Calculated properties

compound  symmetry  system  method  remark  result
Al₇BN₈  Cm, no. 8  Si interstitial (Siᵢ), ordered alloy, chemical potentials referenced to the elemental phases  DFT-HSE06  a lower state may be missing; not converged with the cell's size; not checked against measurements  formation energy with Fermi level in mid gap 2.01 eV; most stable charge with Fermi level in mid gap 2 e; formation energy with Fermi level at valence band top (charge +2) -3.04 eV; formation energy with Fermi level at valence band top (charge +1) 0.15 eV; formation energy with Fermi level at valence band top (charge 0) 3.76 eV; formation energy with Fermi level at valence band top (charge -1) 7.46 eV
bare Ag(111)  -  ordered monolayer of the thiol C11H22S (R-SH → RS* + ½ H2, R = undec-10-enyl), 5.56 molecules per nm², 2 per cell  optB88-vdW on rev-vdW-DF2 geometries  this kind of calculation missed its lab check; without the metal adatoms that real thiolates bind; such changes were mostly too negative; noisy by about 0.05 eV  change in work function on coating -0.30 eV
reaction iPr-amd* → CH3CH(CH3)NC(CH2)NCH(CH3)CH3* + H* on Al/Cu-terminated η2-CuAl(001) (axes b < c < a)  -  iPr-amd: N,N'-diisopropylacetamidinate  optB88-vdW//rev-vdW-DF2  not checked against measurements  reaction energy (each species adsorbed separately) 0.31 eV
amorphous oxide of In and Zn in the atomic ratio 2:1  -  In atom (bonded to 6 O at 2.09 to 2.55 Å), defect-free quenched configuration #7  LAK on r²SCAN geometries  such values missed their lab check, which had only other elements; a learned potential made the glass; the sign means little, as η is near 1  quadrupole coupling C_Q of ¹¹⁵In -161 MHz